DFT results

At the DFT-PBE level, Co3Mn in Pm-3m, #221 (remark: doubtful) shows a theoretical band gap of 0.00 eV.
At the DFT-PBEsol level, Cs2Te (001) in Pnma, #62 (11.4 Å thick) shows a theoretical band gap of 1.74 eV. Experiment gives bulk Cs2Te (Pnma) a band gap of 3.3 eV.
At the optB88-vdW level, bromine incorporated on the selenium sublattice (Br_Se) (site 2 of 4) in WHf3Se8 in Pmm2, #25 (1 in every 16 substituted) shows a density of states within about 0.4 eV of the Fermi level of 0.513 states/eV per atom.
According to SevenNet-0 (machine-learned potential), Hg2TiSe4 in C2 has a volume of 29.1 Å³ per atom.
According to SevenNet-0 (machine-learned potential), Sc3Al in P63/mmc has a volume of 21.9 Å³ per atom.
According to DFT-PBEsol, Al2NP (11-20) in P3m1, #156 (5.2 Å thick) has an ionization potential of 5.39 eV.
At the DFT-PBE level, arsenic incorporated on the tellurium sublattice (As_Te) (next to 3 Bi and 3 Sn) in a sheet of SnBiSbTe4 (1 in every 16 substituted) shows a work function of 5.08 eV.
According to DFT-PBE, chalcopyrite CuAlS2 has a lattice constant a of 5.330 Å, a lattice constant c of 10.55 Å, a density of 3.428 g/cm³, a mean distance to the nearest neighbour of 2.290 Å and a mean distance from Al to its 4 nearest neighbours of 2.280 Å. Measurements on it find a = 5.32, c = 10.43 Å (chalcopyrite, 298 K) and a density of 3.47 g/cm³ (chalcopyrite).